TlCaIBr2 (Pnma, no. 62) was studied in DFT-HSE06, where its computed least direct gap equals 4.41 eV.
Y8As3I8 (R-3m, no. 166) was studied in DFT-PBE, where its net moment equals 0.00 μB/atom.
Li3Mg2Zr2B2 (P-6m2, no. 187) was studied in DFT-PBE, where its net moment equals 0.00 μB/atom.
monoclinic Sr2MnMoO6 was studied in r²SCAN+U, where its density equals 5.46 g/cm³ and its energy above competing phases equals -14 meV/atom. In the lab, Sr2MnMoO6 ((NH4)3FeF6 type, Fm-3m) shows a density of 5.516 g/cm³ (X-ray density).
Within DFT-r2SCAN, CaMn2OsO6 (P1, no. 1) is found to have an energy of formation of -1.99 eV/atom.
Rb2MnS2 (Ibam, no. 72) was studied in r²SCAN+rVV10, where its energy of formation equals -1.34 eV/atom.
Mn2VO5 (Cc, no. 9) was studied in r²SCAN+U, where its net moment equals 1.12 μB/atom.
Within r²SCAN+U, Co3O5 (C2/c, no. 15) (remark: the magnetic order is undecided) is found to have a largest atomic moment of 0.36 μB, a magnetisation of 0.17 T and a lead of parallel spins over the best other order of 1 meV per magnetic atom.